We ran PBEsol on a neutral Li<sub>i</sub> center in ordered In<sub>0.75</sub>Ga<sub>0.25</sub>P<sub>0.125</sub>As<sub>0.875</sub> in Pm (32-atom cell, from the pure elements) (remark: doubtful) and found that its formation energy is -0.27 eV.